crystal	space group	theory	result
Th-Rh-Au compound Th$_{2}$RhAu	P2$_{1}$/m, monoclinic	r2SCAN	logarithmic mean energy of the phonons that couple in r2SCAN 7.0 meV; London penetration depth without defects in r2SCAN 59 nm; coherence length without defects in r2SCAN 1178 nm; product of λ and the phonons' mean square energy 38 meV²
Cu-Tl-Ga compound CuTlGa$_{3}$	P4/nmm, tetragonal	r2SCAN	logarithmic mean energy of the phonons that couple in r2SCAN 7.1 meV; London penetration depth without defects in r2SCAN 40 nm; coherence length without defects in r2SCAN 141 nm; spread of the superconducting gap over the Fermi surface in r2SCAN 31 %; product of λ and the phonons' mean square energy in r2SCAN 116 meV²
magnesium iridium hydride (Mg$_{2}$IrH$_{2}$)	Cmcm, orthorhombic	r2SCAN	logarithmic mean energy of the phonons that couple in r2SCAN 24.9 meV; product of λ and the phonons' mean square energy in r2SCAN 534 meV²
sodium lead sulfide (NaPb$_{7}$S$_{8}$)	P4/mmm, tetragonal	r2SCAN	logarithmic mean energy of the phonons that couple in r2SCAN 12.6 meV; London penetration depth without defects in r2SCAN 111 nm; coherence length without defects in r2SCAN 145 nm; spread of the superconducting gap over the Fermi surface in r2SCAN 59 %; product of λ and the phonons' mean square energy in r2SCAN 147 meV²
CuSe2	Pa-3	r2SCAN	logarithmic mean energy of the phonons that couple in r2SCAN 11.4 meV; London penetration depth without defects in r2SCAN 66 nm; coherence length without defects in r2SCAN 178 nm; spread of the superconducting gap over the Fermi surface in r2SCAN 28 %; product of λ and the phonons' mean square energy in r2SCAN 120 meV²
lithium niobium selenide (LiNb$_{2}$Se$_{4}$)	P$\bar{3}$m1, trigonal	r2SCAN	logarithmic mean energy of the phonons that couple in r2SCAN 13.5 meV; London penetration depth without defects in r2SCAN 118 nm; coherence length without defects in r2SCAN 23 nm; spread of the superconducting gap over the Fermi surface in r2SCAN 49 %; product of λ and the phonons' mean square energy in r2SCAN 269 meV²
hafnium technetium beryllium germanide (Hf$_{3}$Tc$_{3}$BeGe$_{2}$)	P$\bar{6}$2m, hexagonal	r2SCAN	logarithmic mean energy of the phonons that couple in r2SCAN 17.7 meV; London penetration depth without defects in r2SCAN 86 nm; coherence length without defects in r2SCAN 365 nm; product of λ and the phonons' mean square energy in r2SCAN 224 meV²
C11b PdZr$_{2}$	-	r2SCAN	logarithmic mean energy of the phonons that couple in r2SCAN 11.5 meV; London penetration depth without defects in r2SCAN 51 nm; coherence length without defects in r2SCAN 1665 nm; product of λ and the phonons' mean square energy in r2SCAN 86 meV²
zirconium nickel antimonide (ZrNiSb)	Pnma, orthorhombic	r2SCAN	logarithmic mean energy of the phonons that couple in r2SCAN 14.7 meV; product of λ and the phonons' mean square energy 85 meV²
ScMo2B6	R-3m	r2SCAN	logarithmic mean energy of the phonons that couple in r2SCAN 26.3 meV; London penetration depth without defects in r2SCAN 47 nm; coherence length without defects in r2SCAN 63 nm; spread of the superconducting gap over the Fermi surface in r2SCAN 38 %; product of λ and the phonons' mean square energy in r2SCAN 1142 meV²
ordered Sr$_{0.5}$Ca$_{0.5}$Rh$_{2}$	F$\bar{4}$3m, cubic	r2SCAN	logarithmic mean energy of the phonons that couple in r2SCAN 9.4 meV; London penetration depth without defects in r2SCAN 76 nm; coherence length without defects in r2SCAN 6 nm; spread of the superconducting gap over the Fermi surface in r2SCAN 19 %; product of λ and the phonons' mean square energy in r2SCAN 244 meV²
CuPt2B	Cmcm	r2SCAN	logarithmic mean energy of the phonons that couple in r2SCAN 14.3 meV; product of λ and the phonons' mean square energy in r2SCAN 178 meV²